{"compound": "Ta₂HfAlC₂", "space_group": "P6̄m2", "system": "silicon replacing aluminum (next to 6 Al and 6 Ta), 1-in-6 replacement", "method": "DFT-PBE", "a-axis lattice constant [Å]": 3.197, "unit-cell parameter c [Å]": 18.94, "⟨dNN⟩ (dopant site, 12-fold coordination) [Å]": 2.994, "change in average atomic volume [%]": -0.649}
{"compound": "Ta₂MoWSe₈", "space_group": "Imm2", "system": "antimony replacing selenium (site 2 of 4), 12.5% Sb-doped", "method": "PBE+D3(BJ)", "a-axis lattice constant [Å]": 3.292, "b [Å]": 26.44, "unit-cell parameter c [Å]": 5.723, "⟨dNN⟩ (dopant site, 3-fold coordination) [Å]": 2.936, "change in average atomic volume [%]": 0.852}
{"compound": "Cu₂TlTe₂", "space_group": "I4/mmm", "system": "nickel replacing copper, 25% Ni-doped", "method": "DFT-PBEsol", "a-axis lattice constant [Å]": 3.853, "unit-cell parameter c [Å]": 15.46, "⟨dNN⟩ (dopant site, 8-fold coordination) [Å]": 2.627, "change in average atomic volume [%]": -2.345}
{"compound": "TaWCN", "space_group": "Pmm2", "system": "silicon replacing carbon (next to 2 Ta and 4 W), 12.5% Si-doped", "method": "DFT-PBEsol", "a-axis lattice constant [Å]": 2.879, "b [Å]": 2.948, "unit-cell parameter c [Å]": 10.19, "⟨dNN⟩ (dopant site, 6-fold coordination) [Å]": 2.344, "change in average atomic volume [%]": 2.977}
{"compound": "InSb₃Te₆", "system": "arsenic replacing tellurium (site 5 of 6) in a sheet, 1-in-12 replacement", "method": "DFT-PBEsol", "a-axis lattice constant [Å]": 4.182, "b [Å]": 7.222, "separation of the outermost nuclei along the surface normal [Å]": 7.417, "⟨dNN⟩ (dopant site, 3-fold coordination) [Å]": 2.738, "relative change in area per atom [%]": -2.320}
{"compound": "RuAsP", "space_group": "Pmn2₁", "system": "cobalt replacing ruthenium, 1-in-8 replacement", "method": "DFT-PBE", "a-axis lattice constant [Å]": 2.953, "b [Å]": 5.293, "unit-cell parameter c [Å]": 6.046, "⟨dNN⟩ (dopant site, 6-fold coordination) [Å]": 2.371, "change in average atomic volume [%]": -1.004}
{"compound": "In2GaAlO6", "space_group": "Cm", "method": "DFT-PBEsol", "remark": "doubtful", "a-axis lattice constant [Å]": 12.17}
{"compound": "zincblende aluminum antimonide", "method": "DFT-PBE", "a-axis lattice constant [Å]": 6.232, "density [g/cm^3]": 4.081, "mean NN distance [Å]": 2.699, "average distance d_avg from Al to the 4 nearest atoms [Å]": 2.699, "observed": "a = 6.14 Å (cubic), density = 4.26 g/cm³ (300 K)"}